Computed values

DFT-HSE06 predicts that an O vacancy near the interface of SiO2 on the polar faces of GaN (1.8 Å into the amorphous SiO2 from interface 2, the N face, (000-1), of GaN against SiO2, at a site bonded to 1 Ga + 1 Si) (remark: one site in one model; the defect moves or rebonds away from this site) has a net spin moment (charge state +2) of 0.00 μB and a shortest distance across the vacancy, Si-Ga (charge state +2) of 3.04 Å.

r²SCAN+rVV10 predicts that O vacancy in the vicinity of the a-InGa3Zn2O8/a-Al2O3 interface (1.3 Å into the amorphous Al2O3 from interface 2, total charge 0, reaction: the O vacancy + H2 → 2 H on its cations) (remark: one path at one site in one model; not checked against measurements) has a forward barrier of 0.20 eV, a reverse barrier of 1.54 eV and a reaction energy (final less initial state) of -1.35 eV.

LAK gives substitutional O at the N site in an amorphous Al2O3 stack between TiN(001) electrodes (at interface 1 in the electrode's terminating plane, bound to 1 Al + 5 Ti, defect density 8.6×10¹³ per cm²) (remark: one site in one model) a Bader charge of the O atom of -1.58 e.

rev-vdW-DF2 gives AlH3(N(CH3)3) adsorbed on Al-terminated γ-TiAl(110) a longest Al-H bond length within the adsorbate of 1.96 Å.

HSE06 (partly with r²SCAN force constants) + T-matrix and Boltzmann transport gives In on Ga's site in β-Ga2O3 (C2/m) (octahedral Ga site, neutral, 1e20 defects/cm³, averaged over directions) (remark: the same calculation in r2SCAN missed its lab check; probably a little high, from the phonon mesh) a reduction of the lattice thermal conductivity at 300 K of 7.5 % and an added thermal resistivity at 300 K of 5.0 m K/kW.

HSE06-D3(BJ)//r²SCAN+rVV10 gives butanethiol adsorbed on non-crystalline SiO2 with an areal fluorine density of 4.1 atoms nm⁻² (1.45 nm² of surface per supercell) (remark: not checked against measurements; one patch of a glass that a learned potential made; the slab has a lower form) a molecular adsorption energy (negative if bound) of -0.73 eV.

rev-vdW-DF2 gives the reaction SiCl3CH2CHCH2* → CH2CHCH2* + SiCl3* on Si-terminated NiSi2(111) a C-Si distance in the transition state (breaking bond) of 2.02 Å, a magnitude of the transition state's imaginary frequency (rigid slab) of 82 cm-1, a net Bader charge on the adsorbate in the transition state of -0.57 e and a zero-point correction to the forward barrier of -0.07 eV.

optB88-vdW on rev-vdW-DF2 geometries gives an ordered monolayer of the phosphonic acid C8H19O3P (R-PO(OH)2 → RPO3H* + ½ H2, R = octyl) on unmodified gold (111) (remark: not checked against measurements; without the herringbone reconstruction; a small difference, which magnifies errors) a reaction energy per added molecule (on going from 3.43 to 3.92 per nm², negative if favourable) of -1.3 eV and a reaction energy per added molecule (on going from 3.92 to 4.58 per nm², negative if favourable) of -1.9 eV.

B2GP-PLYP-D3(BJ)//ωB97X-D3(BJ) gives the gas-phase dissociative electron attachment e⁻ + RuCl2(CO) → RuCl2⁻ + CO (remark: not checked against measurements) a thermochemical threshold energy at 0 K of -1.29 eV.

r²SCAN+rVV10 gives Ta single atom on pristine 1T-phase HfS2 monolayer, free-standing (relaxed adsorption geometry) (remark: this method missed its lab check) a distance from the sheet's mid-plane of 2.27 Å.

rev-vdW-DF2 gives the reaction 6/13 Al3Ta(s) + Al(CH3)2Cl(g) → 0.5128 Al4C3(s) + 1/3 AlCl3(s) + 6/13 TaC(s) + 3 H2(g) (remark: this method missed its lab check, putting depositions too far uphill) an electronic reaction energy of -0.26 eV, a reaction free energy with each gas at 1 bar (200 °C) of -1.36 eV, a reaction free energy with each gas at 1 bar (300 °C) of -1.48 eV and a reaction free energy with each gas at 1 bar (400 °C) of -1.61 eV.

r²SCAN+rVV10 predicts that a stack of amorphous HfO2 on monolayer WS2 (interface 2) (remark: one small model of the interface; the same calculation in HSE06 missed its lab check) has a valence band offset (VBM of monolayer WS2 less that of amorphous HfO2) of 0.87 eV and a conduction band offset (CBM of amorphous HfO2 less that of monolayer WS2) of 1.84 eV.